We ran HSE06 on K2MgSnTe4(100) surface (space group I-42m, No. 121) (12.8 Å film) and found that its theoretical band gap is 2.1 eV.
When Sr2TeBr2 (space group R-3m, No. 166) is calculated with r2SCAN, the theoretical band gap is 3.3 eV.
When a (101) slab of BaPt4Al4 (about 8 Å thick (on the ordered crystal's own axes), with Zn for the outermost Al) is calculated with HISS+SOC, the theoretical band gap is 0.0 eV.
We ran HSE12s on Ti5In2Sb(100) surface (space group I4/mmm, No. 139) (8.3 Å film) and found that its theoretical band gap is 0.0 eV.